formula  space group  theory  EFG Vzz (Rb) [×10²¹ V/m²]  Rb-site field-gradient asymmetry parameter  magnitude of CQ(Rb) [MHz]  highest Rb NQR frequency [MHz]
Rb2PaNp3O12  P-1  r²SCAN+U  1.15  0.09  3.72  1.86